Simulation summary

According to v2-sregTM, Ge substituting for As (site 3 of 3) in La2Rh3NiAs4 (P-4m2) (25% Ge) has an average DOS within approximately ±0.4 eV of the Fermi level of 0.643 states/eV per atom.
According to WC, a neutral rhodium antisite on the calcium site in Ca2Rh3AlSi4 (P-4m2, #115) (30-atom supercell) has an average DOS within approximately ±0.4 eV of the Fermi level of 0.467 states/eV per atom.
At the MVS level, SnTi2Se6 (P-31m) shows an average DOS within approximately ±0.4 eV of the Fermi level of 0.208 states/eV per atom.
At the DFT (r2SCAN) level, a neutral gallium vacancy in Ti5InGa2 (I4/mcm, #140) (32-atom supercell) shows an average DOS within approximately ±0.4 eV of the Fermi level of 1.087 states/eV per atom.
According to DFT (r2SCAN), a neutral tin vacancy (10-fold site) in Ni3Sn4 (R-3m, #166) (28-atom supercell) has an average DOS within approximately ±0.4 eV of the Fermi level of 0.433 states/eV per atom.
According to DFT (r2SCAN), a neutral gold vacancy (12-fold site) in Au6Cu (P4/mmm, #123) (28-atom supercell) has an average DOS within approximately ±0.4 eV of the Fermi level of 0.253 states/eV per atom.
According to DFT (r2SCAN), a neutral rhodium vacancy (next to 4 Ni and 8 Rh) in Rh3Ni2 (I4/mmm, #139) (25-atom supercell) (remark: doubtful: the cells may be in different spin or electronic states, so their differences needn't come from the stated change) has an average DOS within approximately ±0.4 eV of the Fermi level of 1.620 states/eV per atom.
According to DFT (r2SCAN), copper substituting for ruthenium (site 3 of 3) in Ca2Ru3CoB4 (P-4m2, #115) (sublattice concentration 1/12) has an average DOS within approximately ±0.4 eV of the Fermi level of 0.411 states/eV per atom.
At the r2SCAN+SOC level, Ca3Ag2Ga (P4/mmm, #123) shows an average DOS within approximately ±0.4 eV of the Fermi level of 0.552 states/eV per atom.
At the DFT (r2SCAN) level, calcium substituting for magnesium (next to 2 Ag, 8 Mg and 2 Y) in Mg4YAg (Pmma, #51) (sublattice concentration 1/16) shows an average DOS within approximately ±0.4 eV of the Fermi level of 0.496 states/eV per atom.
According to hybrid DFT (HSE06), Sr2MgAu4Si3 (P-4m2, #115) has an average DOS within approximately ±0.4 eV of the Fermi level of 0.317 states/eV per atom.
According to mTASK, a neutral H interstitial in CuCoCr4S8 (F-43m) (28-atom cell) has an average DOS within approximately ±0.4 eV of the Fermi level of 0.230 states/eV per atom, a spin polarization near the Fermi level of 83.74 %, a total spin magnetic moment of the cell of 27 Bohr magnetons and a maximum local spin moment of 3.384 Bohr magnetons.
At the optB88-vdW level, ruthenium substituting for tungsten in δ-WN (sublattice concentration 1/18) shows an average DOS within approximately ±0.4 eV of the Fermi level of 0.460 states/eV per atom.
According to DFT-PBEsol, W substituting for Cr in CrPt2Ni (P4/mmm) (12.5% W) has an average DOS within approximately ±0.4 eV of the Fermi level of 1.088 states/eV per atom, a spin polarization near the Fermi level of 57.28 %, a total spin magnetic moment of the cell of 18.54 Bohr magnetons and a maximum local spin moment of 2.717 Bohr magnetons.
According to AM05, a neutral cobalt antisite on the aluminum site (11-fold site) in Sc3Co2Al4 (P-6, #174) (27-atom supercell) has an average DOS within approximately ±0.4 eV of the Fermi level of 0.765 states/eV per atom, a spin polarization near the Fermi level of -4.19 %, a total spin magnetic moment of the cell of 0.981 Bohr magnetons and a maximum local spin moment of 0.450 Bohr magnetons.
At the DFT-PBEsol level, calcium substituting for lanthanum in double perovskite NaLaFeWO6 (sublattice concentration 1/4) shows an average DOS within approximately ±0.4 eV of the Fermi level of 0.249 states/eV per atom, a spin polarization near the Fermi level of -99.07 %, a total spin magnetic moment of the cell of 17 Bohr magnetons and a maximum local spin moment of 3.586 Bohr magnetons.